First-principles data

Within PBEsol, monoclinic ordered Sn$_{0.2}$Ge$_{0.8}$Te (Cm, #8) (uniaxial strain ε = +1.2% along [100]) is found to have a volume of 27.3 Å³ per atom. Within PBE, orthorhombic tantalum(V) oxide (Cmmm, #65) ((001) in-plane biaxial strain of +3%) is found to have a hole mass (harmonic mean over directions) of 2.316 m_e, an energy relative to the unstrained cell of 39.18 meV/atom and a mean in-plane stress, positive in tension of 14.02 GPa.